According to optB88-vdW//rev-vdW-DF2, CO adsorbed on the Si-terminated HfSi(210) surface (b < c < a) (remark: the same calculation in rev-vdW-DF2 missed its lab check on binding energies) has a harmonic-oscillator adsorption free energy at 10 Pa, 200 °C of -0.19 eV, a harmonic-oscillator adsorption free energy at 10 Pa, 300 °C of 0.05 eV and a harmonic-oscillator adsorption free energy at 10 Pa, 400 °C of 0.30 eV.

According to RPBE//rev-vdW-DF2, the loss of one Cl atom from adsorbed RuCl₂(CO) to the Al/Ru-terminated RuAl(110) surface, leaving RuCl(CO)* and Cl* (remark: this method puts whole depositions too far uphill) has a reaction energy with each species adsorbed separately of -0.28 eV.

According to r2SCAN with a full core hole, an O atom (neighbours In at 2.05 Å (which has 5 O), In at 2.06 Å (5 O), In at 2.13 Å (6 O)) in In-Zn-O in the amorphous phase (In:Zn at. ratio 5:1) (defect-free, quenched sample 3, 1 eV broadening, energy scale calibrated to ZnO's measured peak) (remark: not checked against measurements; a learned potential made the glass) has a maximum cross-section σ_max of the 1st of 3 O K-edge absorption peaks of 0.93 Mb, a cross section at the 2nd of 3 maxima in the O K-edge NEXAFS of 0.70 Mb and an absolute height of the 3rd of 3 oxygen K-edge absorption peaks of 0.58 Mb.

According to RPBE on rescaled r2SCAN geometries, a suspended 1.03 nm diameter [2-1-10]-oriented nanowire of hexagonal Ti (P63/mmc) (14 atoms per repeat, 300 K, current along the wire) (remark: not checked against measurements; a lower magnetic state may have been missed) has a conductance in the ballistic limit (Fermi energy shifted by -0.2 eV) of 10.2 G₀, a conductance in the ballistic limit (Fermi energy shifted by -0.1 eV) of 9.37 G₀, a conductance in the ballistic limit (Fermi energy shifted by +0.1 eV) of 7.99 G₀ and a conductance in the ballistic limit (Fermi energy shifted by +0.2 eV) of 8.69 G₀.

According to r2SCAN ΔSCF on r2SCAN+rVV10 geometries, an F atom (bonded to Nb; F-Nb 1.84 Å) of intact adsorbed NbF5 on clean Cu(111) surface (coverage 1.14 per nm²) (remark: not checked against measurements) has an initial-state part of the F 1s shift (relative to F bonded to Nb in gaseous NbF5, a mean over 5 such atoms, after adding the adsorbate-free surface's work function) of 0.09 eV.

At the HSE level, a Si_Al center in theta-Al2O3 (charge 0, spin 1/2, on the Al site with 4 O at a mean 1.77 Å, about C1 symmetry, nucleus: Al with 6 O at 1.86 to 2.00 Å, 3.29 Å from the atom with the most spin) (remark: this charge is never the stable one; the isotropic part lacks core polarization) shows an aluminum-27 A-tensor principal value closest to zero of 45.3 MHz, an intermediate-magnitude principal component of A(²⁷Al) of 45.3 MHz and a ²⁷Al principal hyperfine constant Aii (largest in magnitude) of 51.9 MHz.

At the r2SCAN+rVV10 level, the etch step (*N)2(*NH)Si(NH2) + HF(g) → (*N)2SiF(NH2)···*NH2 (HF adding across the Si-N back bond (to *NH), with a neighbouring group of the surface as the proton's relay) on amorphous Si3N4 slab bearing 4.3 NH2 and 4.3 NH per square nanometer of surface (at the Si that starts bonded to N at 1.71, N at 1.71, N at 1.81 and N at 1.85 Å, 1.16 nm² cell) (remark: a proton is already shared or passed in the adsorbed state; one patch of a glass that a learned potential made; one site of one small amorphous model; the surface is metastable, as it has a lower form) shows a change in zero-point energy upon adsorption, before reaction of 0.12 eV.

According to GGA-PBEsol, polar orthorhombic (Pca21) HfO2 with Gd on 6.25% of the cation sites and compensating vacancies on 1.56% of the O sites ((111) film at +3% biaxial strain, one quasi-random Hf30Gd2O63 cell, uniform polarization reversal with oxygen crossing the cation planes, through Pbcm) (remark: not checked against measurements) has an energy barrier for polarization reversal of 178.8 meV per formula unit, a relative energy of the reversed state (initial state = 0, dopants not redistributed) of -4.1 meV per formula unit and a c-axis spontaneous polarization, half the polarization change on switching of 74.2 μC/cm2.

At the ωB97X-D3(BJ) level, an intermediate of the gas-phase ligand exchange IrHF5 + AlH3 → IrH2F4 + AlH2F (quartet, whose only reacting bonds are the old Ir-F and the new Al-F) shows an interatomic distance R(Ir-F) for the bond cleaved during the reaction of 2.20 Å, a bond order (Mayer) of the Ir–F bond broken on going from reactants to products of 0.18, an interatomic distance R(Al-H) for the bond cleaved during the reaction of 5.32 Å, a bond order (Mayer) of the Al–H bond broken on going from reactants to products of 0.00, an iridium–hydrogen distance for the bond that the reaction forms of 3.85 Å and a Mayer bond order of the new Ir–H bond made by the reaction of 0.00.

According to LAK on r2SCAN geometries, an O atom (bonded to 3 In; to 3 In and 1 Zn without the defect; 3.40 Å from the defect) at interstitial H (charge +1; as a hydroxyl; nearest metals In at 2.6 Å, Zn at 2.6 Å, In at 2.7 Å, In at 2.7 Å and In at 3.0 Å) in In-Zn-O in the amorphous phase (In:Zn at. ratio 2:1) (remark: such values missed their lab check; a learned potential made the glass; includes a lasting rearrangement of the glass) has a C_Q (e²qQ/h) of ¹⁷O of 2.86 MHz.

At the PBE0-D3(BJ)//ωB97X-D3(BJ) level, gaseous Pt(NH2)3Cp (remark: a ground state's spin is unsure) shows a singlet–triplet splitting E(T) − E(S) of 7.7 kJ mol⁻¹.

According to BEEF-vdW on rev-vdW-DF2 geometries, an ordered monolayer of the carboxylic acid C12H25NO2 (R-COOH → RCOO* + H*, R = 11-aminoundecyl, H* on a surface anion) on bare ZnO(10-10) in the wurtzite structure (remark: this kind of calculation missed its lab check) has a surface coverage that minimizes the energy per molecule (out of 2.98, 3.98 and 4.47) of 2.98 molecules/nm².

According to ωB97X-D3(BJ), the vapor-phase conversion of RhH(CO)4 to Rh(N(CH3)2)(CO)4 by ligand exchange with SiH3N(CH3)2 (byproduct SiH4) has a 298 K reaction entropy at 1 bar of -32.4 J/(mol K) and a ΔZPVE from reactants to products of -5.7 kJ mol⁻¹.

At the optB88-vdW on rev-vdW-DF2 geometries level, an ordered monolayer of the phosphonic acid C10H6F17O3P (R-PO(OH)2 → RPO3* + H2, R = 1H,1H,2H,2H-perfluorodecyl) on bare Au(111) (2.75 molecules per nm², 1 per cell) (remark: not checked against measurements; noisy by about 0.05 eV; without the herringbone reconstruction) shows a surface work function prior to functionalisation of 5.49 eV.

According to r²SCAN, Re diffusion in bulk Mo (remark: this method missed its lab check) has a Qd, including any defect formation of 4.57 eV.

At the PBEsol on HSE06 geometries level, a nearest-neighbor P_N–P_N pair in wurtzite GaN (charge +1, spin 1/2, about Cs symmetry, nucleus: Ga with 3 N at 1.92 to 1.93 Å and 1 P at 2.24 Å, 2.24 Å from the atom with the most spin, mean of 2 alike) (remark: this charge is never the stable one) shows a ⁶⁹Ga quadrupolar coupling constant CQ of 13.1 MHz and a N↑ − N↓ in the atom's Voronoi cell of 0.001 electrons.

According to r2SCAN+rVV10, a short-circuited IrO2(100)/Hf0.5Zr0.5O2(001)/IrO2(100) capacitor with a polar Pca2_1 film and O-terminated electrodes (8 cation planes thick, ordered alloy, rutile IrO2 strained to fit the film, abrupt single-domain model, polarization counted from cubic fluorite, with 1/2 O removed and 1/2 F added for each outermost cation at its top interface, polarized toward the top interface, at the interface that the polarization points away from) (remark: not checked against measurements; an electrode reconstructed; the film became distorted at an interface; the film reconstructed here) has a surface density of contacts between the film's O and the electrode's Ir of 7.6 per nm², a shortest O(film)–Ir(electrode) distance of 1.87 Å, an avg. contact length, film O to electrode Ir of 1.95 Å, a surface density of contacts between the film's Zr and the electrode's O of 5.0 per nm², a shortest Zr(film)–O(electrode) distance of 2.14 Å and an avg. contact length, film Zr to electrode O of 2.36 Å.

At the LAK on r2SCAN geometries level, an O atom (bonded to 3 Ga; 3.65 Å from the defect) at an O vacancy holding two H (charge 0; as two H on metals; the missing O was bonded to 3 Ga; nearest metals Ga at 1.9 Å, Ga at 2.2 Å, Ga at 2.6 Å, Ga at 2.7 Å and Ga at 2.9 Å) in a-Ga2O3 (remark: such values missed their lab check; a learned potential made the glass) shows a C_Q (e²qQ/h) of ¹⁷O of 4.49 MHz.

According to PBEsol on HSE06 geometries, La on Hf's site next to Zr on Hf's site in HfO2 (Pca21) (charge 0, spin 1/2, about C1 symmetry, nucleus: Zr with 7 O at 1.98 to 2.31 Å, part of the defect, 3.69 Å from the atom with the most spin) (remark: a lower, rearranged state exists; the electron may be partly the host's own) has a ⁹¹Zr quadrupole coupling constant CQ of 29.8 MHz and a N↑ − N↓ in the atom's Voronoi cell of 0.000 electrons.

According to HSE06//r2SCAN+rVV10, the removal of one surface atom as SiF(g) on initially bare Si(111)-(2×2) adatom–rest-atom surface after adsorption of 2.0 HF per nm² (1.53 nm² cell) (remark: not checked against measurements; a rebuilt layer, which a real surface needn't reach; an upper bound) has an E_rem, lowest value among the sites found, any ligands sourced from the surface of 4.62 eV.

According to RPBE//rev-vdW-DF2, C2H5 adsorbed on Rh(111) precovered with 1.3 hfac per nm² (1.57 nm² cell, hfac: hexafluoroacetylacetonate) (remark: the same calculation in rev-vdW-DF2 missed its lab check on clean surfaces; the clean surface's cell may differ in width) has an E_ads − E_ads(clean surface), positive if weaker of -0.04 eV.

At the vdW-DF2 level, PDMAT on bare Pd(111) (coverage 0.95 per nm², intact) (remark: the same calculation in r2SCAN+rVV10 missed its lab check; partly dissociated, with a bond stretched by over 18%) shows an adsorption energy, defined as E(adsorbate/surface) − E(surface) − E(free adsorbate) of -1.14 eV.

At the transition-state theory on rev-vdW-DF2//r2SCAN+rVV10 level, the reaction H2Se(g) → SeH* + H* (dissociative adsorption; SeH goes to the Ge adatom and H to the Ge rest atom) at an adatom and the nearest rest atom (bare Ge and bare Ge) on clean Ge(111)-2×2 with adatoms (1.66 nm² cell) (remark: r2SCAN+rVV10 missed its lab check on barriers) shows a log10(rate/s⁻¹) per free site from the gas at 1 Torr, 300 °C of 3.5, a log10(rate/s⁻¹) per free site from the gas at 1 Torr, 400 °C of 3.2, a log10(rate/s⁻¹) per free site from the gas at 1 Torr, 500 °C of 3.1, a log10 of the surface reaction rate constant in s⁻¹, starting from the adsorbed state, at 300 °C of 10.5, a log10 of the surface reaction rate constant in s⁻¹, starting from the adsorbed state, at 400 °C of 10.5 and a log10 of the surface reaction rate constant in s⁻¹, starting from the adsorbed state, at 500 °C of 10.5.

At the HSE06-D3//r2SCAN+rVV10 level, MoO2Cl2 adsorbed on fluorinated MgO(111) with 13.1 bridging F per nm² (coverage 1.09 per nm², intact) (remark: not checked against measurements) shows an adsorption energy, defined as E(adsorbate/surface) − E(surface) − E(free adsorbate) of -0.62 eV.